Calculations on H2/Pt(111) with r2SCAN+rVV10//rev-vdW-DF2 (remark: the same calculation in rev-vdW-DF2 missed its lab check) yield an adsorption energy (negative if bound) of -0.08 eV.

Calculations on SiCl adlayer on the Si-terminated Mo5Si3 (110) facet (supercell area of 1.01 nm²) with RPBE//rev-vdW-DF2 (remark: not checked against measurements; at best metastable in rev-vdW-DF2) yield a mean formation energy per adsorbate (9.9 per nm², against SiH4(g), HCl(g) and H2(g)) of -0.30 eV.